Computed values

- orthorhombic ZrTi₃N₄ [Cmmm]: r2SCAN formation energy -1.9 eV per atom
- γ-TeO2 [P212121]: r2SCAN formation energy -1.1 eV per atom [experiment: TeO2 (P41212): formation enthalpy = -77.75 kcal/mol (298 K)]
- monoclinic HfTe₄ [P2₁/m]: r2SCAN formation energy -0.6 eV per atom
- tetragonal Ni₆SiAs [P4/mmm]: r2SCAN formation energy -0.3 eV per atom
- orthorhombic GaAlAsP [Pmm2]: r2SCAN+rVV10 formation energy -0.6 eV per atom
- tetragonal Cd₄MnTe₅ [I-4]: r2SCAN+rVV10 formation energy -0.5 eV per atom
- cubic Sr [Fm-3m]: vdW-DF3-opt2 formation energy 0.0 eV per atom
- cubic Hf₃Se₄ [I4₁32]: r2SCAN+rVV10 formation energy -1.3 eV per atom
- monoclinic Ti₃Se₄ [C2/m]: r2SCAN+rVV10 formation energy -1.4 eV per atom
- monoclinic Sr₂MgTeO₆ [C2/m]: r2SCANh formation energy -2.6 eV per atom
- monoclinic Cu₂ZnGeTe₃S [Cm]: HSE06+D3 formation energy -0.3 eV per atom
- cubic Y₂Se₃ [Ia-3]: HSE06 formation energy -2.1 eV per atom
- monoclinic Ag₃₂Zr₈TeSe₃₁ [Cm]: HSEsol formation energy -0.6 eV per atom
- tetragonal CdSiN₂ [I-42d]: r2SCAN+rVV10 formation energy -0.8 eV per atom
- HfZr4C4 [C2/m]: r2SCAN formation energy -1.0 eV per atom
- tetragonal NaCd₂InTe₄ [I-42m]: r2SCAN+rVV10 formation energy -0.6 eV per atom